Within RPBE on r²SCAN+rVV10 geometries, one Pt adatom on free-standing monolayer 1H-MoS2 with a 21.8° pentagon-heptagon tilt boundary containing S-S bonds (remark: the same calculation in r2SCAN+rVV10 missed its lab check) is found to have a binding energy (at its deepest site, against the free atom, positive if bound) of 4.49 eV, an energy relative to the free atom (at the transition state for passing through) of -2.97 eV, an energy relative to an adatom on the pristine sheet (at its deepest site) of -2.35 eV and an energy relative to an adatom on the pristine sheet (at the transition state for passing through) of -0.83 eV.
Within ωB97M-V//ωB97X-D3(BJ), gaseous PdBr2 (name: palladium dibromide) is found to have a Br 4p share of the extra electron's orbital in the relaxed anion of 54 %, a Pd 4d share of the extra electron's orbital in the relaxed anion of 46 % and a root-mean-square radius of the extra electron's orbital in the relaxed anion of 2.2 Å.
an orthorhombic (Pca2_1) ZrO2(001) ferroelectric capacitor with N-terminated WN(0001) electrodes at zero bias (monodomain ferroelectric 8 cation layers thick, NiAs-phase WN strained to be commensurate with it, sharp interfaces, zero of polarization at cubic fluorite) was studied in LDA on r²SCAN+rVV10 geometries (remark: not checked against measurements; the electrode is strained by up to 6.8%; an electrode reconstructed), where its out-of-plane electric field in the film (negative if it opposes the polarization) equals 8.7 MV/cm.
The embedded four-layer slab with hexagonal stacking on (111) in elemental silicon in Fd-3m (both interfaces combined) was studied in LDA on r²SCAN geometries (remark: not checked against measurements), where its fault energy equals 89.1 mJ/m².
Within DFT (PBEsol), the band of the antisymmetric C-H stretch of CH3 bonded to Si (4 modes per cell) at the reacting site after the step O-H* + SiMe3Cl → O-SiMe2Cl* + CH4 on a-SiO2 surface at a coverage of 4.1 OH/nm² (cell area 1.5 nm²) (remark: not checked against measurements; one small patch, and a learned potential made the glass; the product may have lower forms; rough, from few k-points) is found to have an infrared intensity (per cell, summed over both in-plane directions) of 4.9 km/mol.
WC-type zirconium monotelluride (r²SCAN geometry) was studied in LAK (remark: its Fermi surface is small, so slight doping could change this greatly), where its ballistic conductance per area (across the (0001) plane) equals 0.0500 ×10¹⁵ S/m², its ballistic conductance per area (across the (10-10) plane) equals 0.0416 ×10¹⁵ S/m², its ballistic conductance per area (across the (11-20) plane) equals 0.0419 ×10¹⁵ S/m² and its ballistic conductance per area (across the (10-11) plane) equals 0.0502 ×10¹⁵ S/m².
Within RPBE, atomic Br adsorbed on bare W(110) (coverage 0.88 per nm²) is found to have a shortest bond from adsorbate Br to surface W of 2.67 Å.
CCC(CH2)CO* → CH2CCC* + CO* on Ru(10-15) was studied in harmonic transition-state theory on RPBE//rev-vdW-DF2, where its log10 of the forward rate constant in s⁻¹ (200 °C) equals 8.6, its log10 of the forward rate constant in s⁻¹ (300 °C) equals 9.5, its log10 of the forward rate constant in s⁻¹ (400 °C) equals 10.2 and its log10 of the backward rate constant in s⁻¹ (300 °C, per site at unit coverages) equals 3.7.